Computed values

Crystal; System; Method; Remark; Result
a shorted capacitor of polar (Pca21) Hf0.5Zr0.5O2 (001) between Ti-ended TiN(111) electrodes; 8 cation planes thick, ordered alloy, rock-salt TiN strained to fit the film, abrupt single-domain model, polarization counted from cubic fluorite, with Ta in place of all the outermost cations and 1/2 O added for each outermost cation at its top interface, polarized toward the top interface; r2SCAN+rVV10; not checked against measurements; E_z in the film (+z along the out-of-plane polarization) 1.3 MV/cm
α-As2Se3; Ag_i, with the pure elements as reservoirs; HSE06; "a lower state may be missing; not checked against measurements"; "midgap formation energy 0.35 eV; equilibrium charge state for a mid-gap Fermi level 1 e; defect formation energy of the +1 charge state for E_F at the valence band edge -0.67 eV; defect formation energy of the -1 charge state for E_F at the valence band edge 2.84 eV"